First-principles data

r2SCAN run on tantalum tellurium oxide glass (Ta0.54Te0.46O2.27) (remark: a learned potential made the glass) finished: total dielectric constant (electronic + ionic) = 19.173